Computed values

tetragonal intermetallic SrCa₂Al(110) surface in P4/mmm, slab thickness = 5.3 Å
functional: vdW-DF3-opt2
density of states within about 0.2 eV of the Fermi level: 1.077 states/eV per atom

intermetallic HfIn₂, (010) surface slab, ca. 14 Å thick, outermost indium exchanged for cadmium
functional: SCAN+rVV10
density of states within about 0.2 eV of the Fermi level: 0.521 states/eV per atom

Au5Al, (10-10) film, about 13 Å thick ({11-20} on the underlying hexagonal axes), with Hg for the outermost Au
functional: HSE
density of states within about 0.2 eV of the Fermi level: 0.275 states/eV per atom

intermetallic La₅AgZn₄, (110) surface slab, ca. 8 Å thick, outermost silver exchanged for gold
functional: r²SCAN
density of states within about 0.2 eV of the Fermi level: 0.852 states/eV per atom

monoclinic intermetallic Ba₂Zn₂Al in C2/m
functional: GGA-PBEsol
density of states within about 0.2 eV of the Fermi level: 0.790 states/eV per atom
shear modulus (Hill average): 12.74 GPa
Young's modulus (Hill average): 32.86 GPa
Poisson's ratio (Hill average): 0.290
longitudinal speed of sound in a polycrystal: 2.895 km/s
transverse speed of sound in a polycrystal: 1.575 km/s

Ti2MoCu in P4/mmm, (110) surface, 4.5 Å film
functional: r²SCAN
density of states within about 0.2 eV of the Fermi level: 0.928 states/eV per atom

monoclinic AlInPSb(010) surface in P2₁/m, slab thickness = 9.9 Å
functional: LDA
density of states within about 0.2 eV of the Fermi level: 0.331 states/eV per atom

orthorhombic intermetallic Pd₃Ag₄(100) surface in Immm, slab thickness = 7.0 Å
functional: WC
density of states within about 0.2 eV of the Fermi level: 0.484 states/eV per atom